Computed values

Crystal & Space group & Functional & Result \\
\hline
Al3InP2Sb2 & Cm & r2SCAN & conduction-band effective mass 0.37 m₀ \\
CuY$_{2}$Ge & Amm2 & PBEsol & E$_{f}$ -0.6 eV/atom \\
LaRuCoAs2 & I-4m2 & r²SCAN+SOC & calculated energy gap 0.0 eV \\
Cu2Si & R-3m & HSE06 & calculated energy gap 0.0 eV \\